Simulation summary

## adsorbed SiH2CH2CHCH2 on the Ni-terminated (100) surface of δ-Ni2Si (axis convention b < a < c)
rev-vdW-DF2 results
d_min(C–Ni), adsorbate C to surface Ni: 2.03 Å
d_min(Si–Ni), adsorbate Si to surface Ni: 2.25 Å
d_min(Si_ads-Si_surf): 2.84 Å
d_min(H–Ni), adsorbate H to surface Ni: 1.64 Å
longest C–C bond in the adsorbed species: 1.51 Å
C–Si bond distance in the adsorbate: 1.91 Å

## ligand redistribution RuF5(g) + AlCl3(g) → RuClF4(g) + AlCl2F(g)
ωB97M-V//ωB97X-D3(BJ) results
remark: not checked against measurements
ΔH_rxn at 298 K: -83.4 kJ mol⁻¹
ΔG_rxn (100 °C, 1 bar): -85.7 kJ mol⁻¹
ΔG_rxn (200 °C, 1 bar): -86.4 kJ mol⁻¹
ΔG_rxn (300 °C, 1 bar): -87.1 kJ mol⁻¹
ΔG_rxn (400 °C, 1 bar): -87.9 kJ mol⁻¹

## Cl_Si in NiSi(010) (Ni/Si-terminated, site depth 3.3 Å), axes b < a < c
RPBE on rescaled rev-vdW-DF2 geometries results
remark: the same calculation in rev-vdW-DF2 missed its lab check on pure metals
ΔE for host + HCl(g) → host with Cl replacing one Si + ½ H2(g) + Si(s): 3.57 eV
energy of the impurity at this site relative to the same kind of site 5.0 Å deep (negative means more stable here): 0.00 eV

## substrate-free film with 6 layers of cations cut parallel to (100) from a theta-phase Al2O3 crystal (C2/m), indexed on a 11.8 × 2.9 × 5.6 Å cell, 2×1 cell, with 5 H2O taken up on each face per 33 Å² cell
one-shot HSE06 on r2SCAN+rVV10 orbitals and geometries results
remark: not checked against measurements
0 K formation energy E_f relative to bulk corundum (R-3c) and H2O(g): -73.0 meV per cation
energy of the crystal that it was cut from relative to the bulk α (corundum, R-3c) phase: 45.1 meV per cation

## perovskite BaTiO3 with 6 Hf for Ti in 8 formula units, one quasi-random cell, stress-free, space group Pmc21, pseudocubic axes a ≤ b ≤ c
LDA results
remark: not checked against measurements; the cell is polar, so this may be a frozen ferroelectric's response; its symmetry isn't settled; includes local shifts around the defects
ionic polarization calculated from formal charges: 7.3 μC/cm²

## the reaction RhCl(CO)2* → RhCl(CO)* + CO* on Rh(111) precovered with 23.8 B per nm², 1.01 nm² cell
RPBE//rev-vdW-DF2 results
remark: the layer has a lower arrangement that the search missed; the barrier may be too high, as the path starts above the reactants' lowest state; the surface itself rearranges; the layer rearranges into a lower form than its reference
apparent activation energy relative to the gas-phase reactant: -2.21 eV
change in apparent activation energy relative to the clean surface, both measured from the gas phase: -0.54 eV

## aniline adsorbed on θ-TaN(0001), with a full layer of NH in the places of the next N, coverage 1.12 per nm², intact
r2SCAN+rVV10 results
remark: an idealized termination
substrate deformation energy E_def,sub: 0.02 eV
adsorbate distortion energy: 0.00 eV
interaction energy between the distorted adsorbate and distorted surface: -0.64 eV
E_ads,nl (nonlocal dispersion part of the adsorption energy): -0.43 eV

## gaseous PhCN, name: benzonitrile
ωB97X-D3(BJ) results
zero-point energy: 2.735 eV

## gaseous RuF3(NH2), name: amidotrifluororuthenium
ωB97M-V//ωB97X-D3(BJ) results
remark: not checked against measurements
VDE of the anion: 3.75 eV

## amorphous InGaZnO4 with a low mass density of 4.75 g cm⁻³, Zn atom (bonded to 5 O; to 4 O without the defect; 2.54 Å from the defect) at interstitial H (charge -1; as a hydroxyl; nearest metals Zn at 2.5 Å, Zn at 2.5 Å, Zn at 3.2 Å, Ga at 3.6 Å and In at 3.6 Å)
HSE06 on r2SCAN geometries results
remark: such values missed their lab check; a learned potential made the glass; metals trap two of the electrons, and in HSE06 such forms are almost never as stable as charge +1
C_Q (e²qQ/h) of ⁶⁷Zn: -9.5 MHz

## the reaction Si2H6* → 2 SiH3* on Si-terminated tetragonal WSi2(112)
RPBE//rev-vdW-DF2 results
apparent activation energy relative to the gas-phase reactant: 0.94 eV

## Al(110) surface carrying 26.7 adsorbed oxygen atoms per nm², with no termination before adsorption, reaction O(g) → O(surface), 0.90 nm² cell
RPBE//r2SCAN+rVV10 results
remark: r2SCAN+rVV10 missed its lab check; a rebuilt layer, which a real surface needn't reach
mean reaction energy between zero coverage and this coverage: -7.32 eV

## gas-phase EI fragmentation pathway GeF4 + e⁻ → GeF3 + F⁺ + 2e⁻
PBE0-D3(BJ)//ωB97X-D3(BJ) results
remark: not checked against measurements
0 K thermochemical limit for the reaction: 22.52 eV

## the gas-phase dissociative electron attachment e⁻ + GaMe(nPr) → Ga(nPr) + CH3⁻
B2GP-PLYP-D3(BJ)//ωB97X-D3(BJ) results
remark: not checked against measurements
0 K thermochemical limit for the reaction: 1.47 eV

## gaseous FeOCl, name: chlorooxoiron
ωB97X-D3(BJ) results
remark: a ground state's spin is unsure
harmonic vibrational wavenumber (mode 1 of 4, in increasing order): 66 cm-1
harmonic vibrational wavenumber (mode 2 of 4, in increasing order): 67 cm-1
harmonic vibrational wavenumber (mode 3 of 4, in increasing order): 412 cm-1
harmonic vibrational wavenumber (mode 4 of 4, in increasing order): 925 cm-1

## O vacancy close to the SiO2/Al0.25Ga0.75N interface for the two polar orientations of Al0.25Ga0.75N, 1.0 Å into the amorphous SiO2 from interface 1, the metal face, (0001), of Al0.25Ga0.75N against SiO2, total charge 0, reaction: the O vacancy + H2 → 2 H on its cations
HISS results
remark: one path at one site in one model; the reactants have a lower arrangement; not checked against measurements
E_a (forward): 0.60 eV
ΔE_rxn: -0.97 eV

## dissociative electron attachment to gas-phase ReO2Br yielding O⁻ and ReOBr
PBE0-D3(BJ)//ωB97X-D3(BJ) results
remark: not checked against measurements
0 K thermochemical limit for the reaction: 5.27 eV

## ScAl2 in #227, 0.2 at.% excess Sc
r2SCAN + transition-state theory with r2SCAN vibrations results
remark: this method missed its lab check on diffusion in compounds; a lower path may exist
activation energy for net-transport (non-tracer) diffusion of whole formula units at 300 °C: 1.73 eV
common logarithm of the net-transport formula-unit diffusivity (not a tracer diffusivity) in cm²/s at 100 °C: -27.5
common logarithm of the net-transport formula-unit diffusivity (not a tracer diffusivity) in cm²/s at 300 °C: -19.3
common logarithm of the net-transport formula-unit diffusivity (not a tracer diffusivity) in cm²/s at 400 °C: -17.1
Arrhenius prefactor of the formula-unit diffusivity for net mass transport, non-tracer: 8e-05 cm²/s
activation volume for net-transport (non-tracer) diffusion of whole formula units: 0.58 atomic volumes

## Mo2Zr Laves phase
r²SCAN results
remark: not checked against measurements
λ: 0.291
transport electron-phonon coupling constant λ_tr: 0.301
ω_ln (log-averaged phonon frequency): 18.8 meV

## outward H diffusion at CoSi(100) (Co/Si termination), 1.3 H atoms/nm², from its most stable site up to 2.15 Å deep to that on the surface
BEEF-vdW on rescaled rev-vdW-DF2 geometries results
remark: not checked against measurements
overall barrier height excluding zero-point energy: 0.13 eV

## m-HfO2 (-101) slab in vacuum (P21/c, 8 cation layers), with 3 HCl taken up on each face per 35 Å² cell
r2SCAN+rVV10 results
remark: not checked against measurements
average bond distance in metal layer 1 counting inward from the surface (mean of top and bottom): 2.183 Å
average bond distance in metal layer 2 counting inward from the surface (mean of top and bottom): 2.128 Å
average bond distance in metal layer 3 counting inward from the surface (mean of top and bottom): 2.125 Å
average bond distance in metal layer 4 counting inward from the surface (mean of top and bottom): 2.124 Å

## gas-phase reaction HfCpCl3 + Si(OH)2(OSiH3)2 → Hf(OSi(OH)(OSiH3)2)CpCl2 + HCl, second reactant: a molecular model of a geminal silanol; surface modeled: silica
PBE0-D3(BJ)//ωB97X-D3(BJ) results
remark: not checked against measurements
ΔH_rxn at 298 K: -5.6 kJ mol⁻¹

## alpha-quartz silicon dioxide, substitutional Mg impurity at the Si site paired with a substitutional Sn impurity at the Si site, net spin 0 μB at charge 0 and 1 μB at charge -1
HISS results
remark: it has rearranged away from the named sites; this method missed its lab check
acceptor ionization energy (0/1−): 3.94 eV
(0/1−) acceptor level below the conduction band: 5.03 eV

## amorphous InGaZnO_x (In/Ga/Zn molar ratio 1/3/2), Ga atom (bonded to 4 O; 2.55 Å from the defect) at an O vacancy holding two H (charge 0; as two H on metals; the missing O was bonded to 2 Ga and 1 Zn; nearest metals Ga at 1.9 Å, Ga at 2.0 Å, Zn at 2.2 Å, Ga at 3.1 Å and Ga at 3.2 Å)
HSE06 on r2SCAN geometries results
remark: such values missed their lab check; a learned potential made the glass; the sign means little, as η is near 1
⁷¹Ga C_Q: -9.1 MHz

## single Cu adatom on Cu(100) at an I coverage of 0.25 ML
PBEsol results
remark: the same calculation in r2SCAN+rVV10 missed its lab check on metal adatoms; the added element's arrangement is assumed
adsorption energy relative to the free atom (negative = bound): -3.378 eV

## free pair of neutral tantalum and thallium atoms, lowest electronic state found, positive if the Tl end is positive
scalar-relativistic r2SCAN results
μ at 1 Å separation: -3.69 D
μ at 1.1 Å separation: -2.06 D
μ at 1.2 Å separation: -2.81 D
μ at 1.3 Å separation: -3.34 D
μ at 1.4 Å separation: -3.42 D
μ at 1.5 Å separation: -3.12 D

## CH3CH2CH2C adsorbate on Ru(10-11)
r2SCAN+rVV10//rev-vdW-DF2 results
remark: the same calculation in rev-vdW-DF2 missed its lab check
E_form using CH4 gas and H2 gas as references: 1.66 eV

## gas-phase reaction InH2(OSiMe3) → InH2 + OSiMe3
a collision-limit estimate on ωB97M(2)//PBE0-D3(BJ) results
remark: not checked against measurements
upper bound on log10(k∞/s⁻¹) at 200 °C: -27.0
upper bound on log10(k∞/s⁻¹) at 300 °C: -19.1
upper bound on log10(k∞/s⁻¹) at 400 °C: -13.5

## CoSi2 in Fm-3m, free-standing 1.23 nm thick (111) film, 12 atomic layers, both faces Si-terminated and cut 0.77 Å above the next Co layer
r²SCAN results
remark: not checked against measurements
energy ΔE above the bulk crystalline phase (T = 0 K): 0.215 eV per atom
excess energy per unit nominal surface area at 0 K: 1.69 J/m^2

## aqueous cleavage of the Si-Ge bond of Si(OSiH3)(GeH3)2-GeH3 (a cluster model of SiGe under its native oxide) by F⁻, 3 further explicit waters, etchant at 1 mol/L, associative path
LC-ωPBE-D3(BJ)/SMD//B3LYP-D4 results
remark: this method missed its lab check; the change with temperature is unreliable; ωB97M-V's barriers for Ge and SiGe are far above those from measured etch rates
lg(k/s⁻¹) per bond from Eyring theory at 80 °C and c(etchant) = 1 mol/L: -0.7

## free pair of neutral rubidium and niobium atoms, lowest electronic state found, relative to the separate atoms
scalar-relativistic Hartree-Fock results
remark: not checked against measurements
interaction energy at a separation of 0.7 Å: 754.6 eV
interaction energy at a separation of 0.8 Å: 479.9 eV
interaction energy at a separation of 0.9 Å: 313.8 eV
interaction energy at a separation of 1 Å: 208.4 eV
interaction energy at a separation of 1.1 Å: 140.6 eV
interaction energy at a separation of 1.2 Å: 95.27 eV

## wurtzite GaN in P63mc, Sc on Ga's site next to a vacancy of Ga, in the lowest form on its migration path
HSE06 results
remark: a rival form or path lies close; not checked against measurements
defect relaxation volume in charge state -3 at E_F = E_VBM: 9.9 Å^3
relaxation volume for q = -3, E_F at the CBM: -8.4 Å^3